Calculated properties

[LAK on r2SCAN geometries] low-density a-InGaZnO₄ model with ρ = 5.24 g·cm⁻³, O atom (bonded to 1 Ga and 2 Zn; 3.78 Å from the defect) at an O vacancy (charge +2; the missing O was bonded to 2 Ga and 1 Zn; nearest metals Ga at 2.2 Å, Zn at 2.3 Å, Ga at 2.6 Å, Zn at 3.0 Å and Ga at 3.3 Å) (remark: such values missed their lab check; a learned potential made the glass; the structure isn't a minimum in HSE06; includes a lasting rearrangement of the glass): ¹⁷O quadrupole coupling C_Q (eQV_zz/h) = 5.28 MHz